Computed values

Crystal & Space group & Functional & Shear modulus (Hill average) [GPa] & Young's modulus (Hill average) [GPa] & Elastic constant C11 [GPa] & Elastic constant C12 [GPa] & Elastic constant C13 [GPa] & Elastic constant C33 [GPa] \\
\hline
Ba₃CoN₂O & P4/mmm, No. 123 & SevenNet-0 (machine-learned potential) & 18.54 & 49.31 & 71.66 & 36.23 & 33.55 & 86.13 \\